Task: estimate the DD-r2SCAN result for Sn on La's site in hexagonal La2O3 [P-3m1] (net spin 1 μB at charge -2 and 0 μB at charge -3) (remark: one charge is never the lowest (negative U); the same atoms are lower as another defect).
Answer: (−2/−3) level relative to the valence band maximum 4.76 eV and (−2/−3) level's depth below the conduction band minimum 1.27 eV

Q: What does r2SCAN+rVV10//rev-vdW-DF2 give for solid Zn(C8H14NO)2 (C8H14NO has SMILES CCCN=C(C)C=C(C)[O-]) (molecular solid, space group C2, 2 formula units in the primitive cell) (remark: the same calculation in rev-vdW-DF2 missed its lab check on differences between like compounds; melting and decomposition are ignored)?
A: The decimal logarithm of the saturated vapour pressure in Pa at 25 °C is -6.6, the decimal logarithm of the saturated vapour pressure in Pa at 125 °C is -0.3, the decimal logarithm of the saturated vapour pressure in Pa at 175 °C is 1.8, the decimal logarithm of the saturated vapour pressure in Pa at 225 °C is 3.5 and the equilibrium sublimation temperature at p = 1 Torr is 456 K.

Q: What does r2SCAN molecular dynamics give for a recoiling Si atom in SiO2 (α-quartz structure, bonded to 4 O, 180-atom cell at 0 K, kicked along [-0.06 -0.94 1 0.29], 48° from pointing at a bonded neighbour, on a line that passes 1.2 Å from the O atom 1.1 Å ahead) (remark: not checked against measurements)?
A: The stored energy E_stored of the relaxed displacement damage from a primary knock-on atom of 35.7 eV is 11.90 eV.

Task: estimate the HSE06 on r2SCAN geometries result for an In atom (neighbours O at 2.10, 2.19, 2.20 and 2.51 Å; nearest metal Zn at 2.97 Å; 2.39 Å from the defect) with the most spin in its sphere at an O vacancy holding one H (charge 0; as H on metal; the missing O was bonded to 1 In and 2 Ga; nearest metals Ga at 1.8 Å, Ga at 2.0 Å, In at 2.4 Å, Zn at 3.3 Å and In at 3.6 Å) in amorphous In-Ga-Zn-O (In:Ga:Zn = 1:3:2) (remark: not checked against measurements; a learned potential made the glass; this method's Ga and In couplings were 30 to 70% too small in two measured radicals; the isotropic part lacks core polarization; this form is never the stable one in HSE06).
Answer: isotropic part of the ¹¹⁵In hyperfine tensor 6759 MHz, principal value of A(¹¹⁵In) with the smallest magnitude 6674 MHz, intermediate-magnitude principal value of the ¹¹⁵In hyperfine tensor 6684 MHz and strongest principal hyperfine coupling to the indium-115 nucleus 6919 MHz

Q: What does HSE06 give for a pair made of Zr-site Mg and O-site N (MgZr–NO) in m-ZrO2 (charge 0, spin 1/2, on the O site with 3 Zr at a mean 2.09 Å, about C1 symmetry, nucleus: Mg with 6 O at 2.01 to 2.30 Å and 1 N at 2.39 Å, part of the defect, 2.39 Å from the atom with the most spin) (remark: the isotropic part lacks core polarization)?
A: The ²⁵Mg Fermi contact term a_iso is 2.90 MHz and the anisotropic ²⁵Mg hyperfine coupling constant b (A∥ = a + 2b) is -0.28 MHz.

Task: estimate the r2SCAN ΔSCF on r2SCAN+rVV10 geometries result for a surface Hf atom (bonded to 5 O, and to Br of the adsorbate; 1.7 Å below the adsorbate-free surface's top heavy atom) beside reacted HBr (split into Br (on Hf) and H (on O)) on bare amorphous HfO2 (coverage 0.84 per nm²) (remark: its lab check passed, but had no case like this; one small patch, and a learned potential made the glass; other products may be lower; less sure for a transition metal in a compound).
Answer: ΔE_B(Hf 4f7/2) relative to the substrate line 0.27 eV, Hf 4f7/2 core-level shift excluding final-state screening, relative to the same line of the substrate 0.29 eV and Hf 4f7/2 final-state shift vs. the substrate line -0.02 eV

Q: What does LDA on r2SCAN+rVV10 geometries give for a free-standing (100) film of 6 cation layers cut from polar orthorhombic (Pca21) ZrO2 (polar axis c, 1×2 cell, bare, doped with 2 Nd for Zr and 1 O vacancy per 51 Å² cell, dopants in the middle layers) (remark: not checked against measurements; the doped film is only metastable)?
A: The ΔE_sol for host + hexagonal Nd2O3 → Nd-doped host + monoclinic ZrO2 is 0.536 eV per Nd and the magnitude of the change in the vacuum-level step ΔE_vac due to doping is 0.38 eV.

Task: estimate the r2SCAN result for an O atom (bonded to 2 Ga and 1 Zn; 3.95 Å from the defect) at an O vacancy (charge +2; the missing O was bonded to 3 Ga; nearest metals Ga at 1.9 Å, Ga at 2.2 Å, Ga at 2.3 Å, Ga at 3.0 Å and Ga at 3.5 Å) in non-crystalline Ga-Zn oxide of metal composition Ga:Zn = 5:1 (remark: not checked against measurements; a learned potential made the glass; without the cell's charged background, about 0.2 eV higher per unit of positive charge; with the core hole its sign may differ).
Answer: initial-state oxygen 1s core-electron binding energy minus its mean value in the film without defects 0.60 eV and initial-state O 1s core-level binding energy shift relative to the same atom in the defect-free structure 0.50 eV

Q: What does r2SCAN on HSE06 geometries give for an oxygen divacancy (VO–VO) in theta-Al2O3 (charge -1, spin 1/2, on the O site with 3 Al at a mean 1.83 Å and the O site with 3 Al at a mean 1.79 Å, about C1 symmetry, nucleus: Al with 3 O at 1.81 to 1.91 Å, 2.93 Å from the atom with the most spin)?
A: The e²qQ/h of ²⁷Al is -11.4 MHz and the atomic spin population (Voronoi partitioning) is 0.161 electrons.

Task: estimate the DD-PBE0 on HSE06 geometries result for Si-site Ag (AgSi) in 4H-SiC [P6_3mc, hexagonal] (4H polytype, charge -2, spin 1/2, on the hexagonal site of Si, about C1 symmetry, nucleus: Si with 4 C at 1.84 to 1.90 Å, 1.84 Å from the atom with the most spin) (remark: rough, as it's sensitive to the k-mesh; the isotropic part lacks core polarization).
Answer: isotropic HFCC of ²⁹Si 19.4 MHz and silicon-29 dipolar hyperfine coupling constant (A∥ − A_iso)/2 -0.74 MHz

Task: estimate the r2SCAN ΔSCF on HSE06 geometries result for a Hf atom (bonded to 6 O at 2.00 to 2.31 Å and 1 F at 2.66 Å; bonded to the added F; 3.1 Å into the amorphous HfO2 from the interface) at an O vacancy with added F (charge +1; 0.5 Å into the amorphous HfO2 from the interface) in a stack of HfO2 on Si(001) (remark: atoms' shifts narrowly missed their lab check; one small model of the interface; a final state kept from drawing electrons into an empty level; the frozen core made Hf's shifts 21% too large in test molecules).
Answer: Hf 4f binding energy shift with respect to the same atom without the defect 0.12 eV

Q: What does r2SCAN give for an O atom (bonded to 4 In; 2.66 Å from the defect) (the lower in shift of 2 such) at an O vacancy with one H 3.1 Å away (charge -1; as H on metal; the missing O was bonded to 4 In; the metals nearest to the vacant site are In at 1.7 Å, In at 1.9 Å, In at 2.2 Å, In at 3.1 Å and In at 3.7 Å) in amorphous In-Ga-Zn-O (In:Ga:Zn = 10:1:1) (remark: not checked against measurements; a learned potential made the glass; it may ionize in a larger cell; metals trap two of the electrons, and in HSE06 such forms are almost never as stable as charge +1; without the cell's charged background, about 0.2 eV higher per unit of positive charge; with the core hole its sign may differ)?
A: The initial-state oxygen 1s core-electron binding energy minus its mean value in the film without defects is 0.26 eV and the initial-state O 1s core-level binding energy shift relative to the same atom in the defect-free structure is -0.03 eV.

Task: estimate the harmonic transition-state theory on r2SCAN+rVV10//rev-vdW-DF2 result for the dissociation of adsorbed SiHN(CH3)2 into adsorbed SiN(CH3)2 and H on the Co/Si-terminated CoSi2(110) surface (remark: the same calculation in rev-vdW-DF2 missed its lab check on barriers).
Answer: log10 k_fwd (s⁻¹) at 200 °C 13.0, log10 k_fwd (s⁻¹) at 300 °C 13.1, log10 k_fwd (s⁻¹) at 400 °C 13.1 and base-10 logarithm of the per-site reverse rate constant in s⁻¹ at 300 °C and unit coverages 7.3

Q: What does r2SCAN on r2SCAN+rVV10 geometries give for a surface Al atom (bonded to 3 N, and to O of the adsorbate; level with the adsorbate-free surface's top heavy atom; Al-N 1.78 to 1.91 Å, Al-adsorbate O 1.82 Å) beside intact adsorbed Mo(CO)6 on bare AlN (10-10) substrate (adsorption density 1.08 nm⁻²) (remark: a bond of the surface opens)?
A: The Bader atomic charge q(Al) in the electronic ground state is 2.42 e and the final-state Bader charge of Al, including the core-hole charge is 2.75 e.

Task: estimate the harmonic transition-state theory on r2SCAN+rVV10//rev-vdW-DF2 result for the surface reaction of adsorbed Si3H8 with adsorbed F, giving adsorbed SiH3SiH2SiH2 and HF, on Si-terminated tetragonal MoSi2(112) carrying 14.5 pre-adsorbed F per nm² (in-plane cell area 1.24 nm²) (remark: the same calculation in rev-vdW-DF2 missed its lab check on clean surfaces' barriers; the surface itself rearranges; the layer rearranges into a lower form than its reference; the layer has a lower arrangement that the search missed; the barrier may be far too high, as the path may not begin at the reactant's lowest pose; the layer rearranges into a higher form than its reference, and a lower one may exist; may include a further rebuilding of the surface).
Answer: log10 of the site-normalized forward rate constant in s⁻¹ at unit coverages, 200 °C -26.2, log10 of the site-normalized forward rate constant in s⁻¹ at unit coverages, 300 °C -19.5 and log10 of the site-normalized forward rate constant in s⁻¹ at unit coverages, 400 °C -14.8

Q: What does LAK on r2SCAN geometries give for a Ga atom (bonded to 4 O; 3.36 Å from the defect) at an O vacancy (charge 0; the missing O was bonded to 2 Ga and 1 Zn; nearest metals Ga at 1.3 Å, Zn at 1.9 Å, Ga at 2.7 Å, Zn at 2.8 Å and In at 3.4 Å) in amorphous In-Ga-Zn-O (In:Ga:Zn = 2:1:2) (remark: such values missed their lab check; a learned potential made the glass; includes a lasting rearrangement of the glass)?
A: The ⁷¹Ga quadrupolar coupling constant C_Q is -18.6 MHz.

Q: What does r2SCAN give for an H atom (of a hydroxyl; nearest O at 1.024 and 1.54 Å; its O has Zn at 1.99 Å (which has 4 O), Zn at 2.04 Å (4 O), Zn at 2.16 Å (5 O)) at interstitial H (charge +1; as a hydroxyl; nearest metals Zn at 2.2 Å, Zn at 2.4 Å, Zn at 2.5 Å, Zn at 2.6 Å and Zn at 3.0 Å) in non-crystalline In-Zn oxide of metal composition In:Zn = 1:5 (remark: such values missed their lab check, which had only other elements; a learned potential made the glass; includes a lasting rearrangement of the glass)?
A: The ²H quadrupole coupling C_Q (eQV_zz/h) is 0.145 MHz and the quadrupole asymmetry parameter η is 0.09.

Q: What does r2SCAN give for TaAl3 [I4/mmm, tetragonal] (D0₂₂ type, tensile loading along [001] superimposed on 8 GPa hydrostatic pressure held fixed, remaining stresses relaxed, stress and strain referred to the pressurized reference state) (remark: not checked against measurements; approximate; only a few wavevectors were tested)?
A: The soft-phonon-limited theoretical strength (true stress) is 37.3 GPa and the relative elongation ΔL/L_0 at the first loss of stability is 17.1 %.

Task: estimate the r2SCAN-D4//ωB97X-D3(BJ) result for the adduct Cu(acac)2·HN(CH3)2 preceding the gas-phase protolysis to Cu(N(CH3)2)(acac) + Hacac (doublet; Hacac: acetylacetone (enol), acac: acetylacetonate) (remark: not checked against measurements).
Answer: 298 K enthalpy referenced to the isolated reactants -49.9 kJ/mol

Task: estimate the r2SCAN result for substitutional Co solute on the Re site at the (0001) deformation fault (I2) in Re [P6_3/mmc, hexagonal] (remark: this method missed its lab check).
Answer: change in fault energy per 1% of sites, estimated for a dilute random solid solution 10.2 mJ/m²

Task: estimate the harmonic transition-state theory on RPBE//rev-vdW-DF2 result for the reaction Ru(CH2CHCHCH2)(PhEt)* → Ru(CH2CHCCH2)(PhEt)* + H* on Ru(10-15) precovered with 5.9 NH per nm² (1.69 nm² cell, PhEt: ethylbenzene) (remark: the layer rearranges into a higher form than its reference, and a lower one may exist; the search may have missed a lower arrangement of the layer; may be too fast, as any rise to the separated fragments isn't counted; the reactant is unbound in this method, so this means little).
Answer: log10 k_fwd (s⁻¹) at 200 °C -3.3, log10 k_fwd (s⁻¹) at 300 °C -0.4 and log10 k_fwd (s⁻¹) at 400 °C 1.7

Q: What does r2SCAN ΔSCF on r2SCAN+rVV10 geometries give for a Hf atom (in C8H24HfN4; bonded to 4 N, and to Cl of the surface) of reacted Hf(NMe2)4 (turned into C8H24ClHfN4 (with Cl from the slab, on Ge)) on Ge(100)-(2×1), with one Cl on each dimer atom (coverage 0.78 per nm²) (remark: its lab check passed, but had no case like this; its calibration, in a metal, may not carry over; other products may be lower; less sure for a transition metal in a compound)?
A: The E_B(Hf 4f7/2) (adsorbate-free surface E_vac = 0, calibrated to one experimental line) is 20.67 eV.

Task: estimate the LAK on r2SCAN geometries result for a Zn atom (neighbours O at 1.90, 1.96 and 2.05 Å; H at 1.68 Å; nearest metal Zn at 2.79 Å; 1.68 Å from the defect) at an O vacancy holding two H (charge +2; as one H on metal and a hydroxyl; the missing O was bonded to 4 Zn; nearest metals Zn at 1.8 Å, Zn at 1.9 Å, Zn at 2.1 Å, Zn at 2.4 Å and Zn at 3.4 Å) in non-crystalline Ga-Zn oxide of metal composition Ga:Zn = 1:2 (remark: such values missed their lab check; a learned potential made the glass; the sign means little, as η is near 1).
Answer: ⁶⁷Zn quadrupole coupling C_Q (eQV_zz/h) -16.9 MHz and quadrupole asymmetry parameter η 0.99

Task: estimate the r2SCAN result for the (0001) Sb surface [R-3m, rhombohedral] (A7 structure, 19.4 Å slab, relaxed in the 1×1 cell, cut between atomic planes 2.37 Å apart, for the Sb atom 1.50 Å below the outermost atom).
Answer: outward relaxation relative to the bulk-terminated position 0.02 Å, lateral displacement relative to the bulk-terminated position 0.00 Å, Bader effective charge Q 0.02 e and nearest-neighbor Sb-Sb distance 2.923 Å

Task: estimate the optB88-vdW//rev-vdW-DF2 result for the reaction Ir(cod)(Cp)* → Ir(cod)* + (Cp)* on Ir(111) precovered with 1.2 (Cp) per nm² (1.61 nm² cell, cod: 1,5-cyclooctadiene) (remark: the same calculation in rev-vdW-DF2 missed its lab check on clean surfaces' barriers; DFT didn't follow the whole path).
Answer: activation energy from the adsorbed reactant 1.13 eV

Task: estimate the r2SCAN-D4/SMD//B3LYP-D4 result for the aqueous cleavage of the Ge-O bond of GeH(GeH3)2-OH (a cluster model of germanium) by acid hydrolysis with H3O⁺ (3 extra explicit H2O, [etchant] = 1 M, associative pathway) (remark: this method missed its lab check; no saddle was found, so a constrained structure stands in for it).
Answer: Gibbs free energy of the first transition state (Ge-O bond formation) relative to the separated reactants at 25 °C 26.4 kJ/mol and G_rel(TS2) at 25 °C (Ge–O bond rupture, isolated reactants = 0) 31.0 kJ/mol

Q: What does r2SCAN with HSE06 band edges give for interstitial C in Zn4SeS3 [P-43m] (an ordered alloy) (remark: a lower state may be missing)?
A: The most positive thermodynamically stable charge state is 2 e and the lowest stable net charge is -1 e.

Q: What does r2SCAN+rVV10 give for 6-atom Mn cluster on CH3-covered Si(111) with full coverage of one CH3 on each top-layer Si atom (lowest-lying isomer found, unreacted with the support) (remark: this method missed its lab check; may include a change of the surface itself; includes a change of depth between the clusters; rests on an intact structure that is metastable against reacting with the surface; its magnetic state differs between methods)?
A: The binding energy relative to separate adsorbed clusters of 4 and 2 atoms (positive if bound) is 1.36 eV.

Task: estimate the r2SCAN on r2SCAN+rVV10 geometries result for a C atom (in C4H10AlO; bonded to H, O and 2 C) of the adsorbed product of the step AlMe2(OiPr) → AlMe(OiPr)* + Me* on beta-Si3N4 (0001) (clean surface) (adsorption density 0.67 nm⁻²) (remark: the surface is metastable, as it has a lower form; the product may have lower forms).
Answer: Bader atomic charge q(C) in the electronic ground state 0.39 e, final-state Bader charge of C, including the core-hole charge -0.63 e and adsorbate's uptake of Bader electrons in response to core ionisation (overstates the charge transfer) 0.16

Q: What does HSE06 on r2SCAN+rVV10 geometries give for a free-standing (001) film of 6 cation layers cut from polar orthorhombic (Pca21) Hf0.5Zr0.5O2 (polar axis c, Hf and Zr in alternate planes, with 1 × (3 O replaced by 2 N) on each face per 26 Å² cell, faces named by its polarization as cut) (remark: not checked against measurements; the film left that phase as it relaxed, and what it became depends on the search)?
A: The electron potential energy in vacuum outside the positive polar surface minus that outside the negative one is 1.52 eV.

Q: What does ωB97M-V//ωB97X-D3(BJ) give for gaseous TePh2 (name: diphenyltellurium) (remark: the ion is at best metastable)?
A: The C 2p character of the added electron's orbital in the geometry-optimised anion is 37 %, the Te 5p character of the added electron's orbital in the geometry-optimised anion is 34 %, the C 2s character of the added electron's orbital in the geometry-optimised anion is 12 %, the Te 5s character of the added electron's orbital in the geometry-optimised anion is 8 %, the proportion of the added electron's orbital lying outside the occupied shells of the free atoms at the optimized anion geometry is 7 % and the excess-electron orbital RMS radius (optimised anion) is 2.4 Å.

Task: estimate the r2SCAN result for an O atom (bonded to 2 In and 2 Zn; 3.93 Å from the defect) at an O vacancy holding one H (charge +1; as H on metal; the missing O was bonded to 1 In and 3 Zn; nearest metals Zn at 1.9 Å, Zn at 2.0 Å, In at 2.3 Å, Zn at 2.6 Å and Zn at 3.4 Å) in non-crystalline In-Zn oxide of metal composition In:Zn = 1:2 (remark: such values missed their lab check; a learned potential made the glass).
Answer: ¹⁷O quadrupole coupling C_Q (eQV_zz/h) 2.52 MHz and quadrupole asymmetry parameter η 0.66